crystal  system  theory  remark  0 K thermochemical threshold energy [eV]
gas-phase ion-pair formation e⁻ + n-C3F7OCF=CF2 → CF3CFCF2OCFCF2⁺ (rearranged) + F⁻ + e⁻  parent molecule: perfluoro(propyl vinyl ether)  B2GP-PLYP-D3(BJ)//ωB97X-D3(BJ)  not checked against measurements; a ground state's spin is unsure  10.65
gas-phase dissociative ionization e⁻ + SiMeBr3 → SiBr3 + CH3⁺ + 2 e⁻  -  r2SCAN-D4//ωB97X-D3(BJ)  not checked against measurements  13.65
gas-phase negative ion formation via e⁻ + MoCl3 → MoCl2 + Cl⁻  -  r2SCAN-D4//ωB97X-D3(BJ)  not checked against measurements  0.47
gas-phase negative ion formation via e⁻ + CFBr2I → CFBrI + Br⁻  -  B2GP-PLYP-D3(BJ)//ωB97X-D3(BJ)  not checked against measurements  -0.79
the gas-phase dissociative ionization e⁻ + MoMeF5 → MoF5⁺ + CH3 + 2 e⁻  -  r2SCAN-D4//ωB97X-D3(BJ)  not checked against measurements  10.90
the gas-phase ion-pair formation e⁻ + MoOCl4 → MoCl4⁺ + O⁻ + e⁻  -  ωB97M-V//ωB97X-D3(BJ)  not checked against measurements; unsure, as CCSD(T) disagrees  11.84
gas-phase dissociative electron attachment e⁻ + GaCl3(PMe3) → GaCl2(PMe3)⁻ + Cl  -  PBE0-D3(BJ)//ωB97X-D3(BJ)  not checked against measurements  2.39
gas-phase ion-pair formation e⁻ + Si(OH)2(OEt)2 → Si(OH)2(OEt)⁺ + OEt⁻ + e⁻  -  B2GP-PLYP-D3(BJ)//ωB97X-D3(BJ)  not checked against measurements  9.99